[r²SCAN+rVV10] GaAlSb2 [P-4m2], Ba on Al's site, an ordered alloy: closest barium–antimony distance, charge state 0 = 3.17 angstrom, Ba off-site displacement, q = 0 = 1.23 angstrom, closest barium–antimony distance, charge state -1 = 3.16 angstrom, Ba off-site displacement, q = -1 = 1.41 angstrom